At the r2SCAN+rVV10 level, perovskite BaZrO3 with 1 W substituting for Zr and 1 Ba vacancy per 8 formula units (most stable configuration found, cell and ions fully relaxed, R3m symmetry) (remark: not checked against measurements) shows a mean bond length of Ba of 2.921 Å, a shortest bond of Ba of 2.772 Å, an effective coordination number of Ba of 11.8, a largest displacement of Ba from its ideal site of 0.10 Å, a mean bond length of Zr of 2.093 Å and a shortest bond of Zr of 2.056 Å.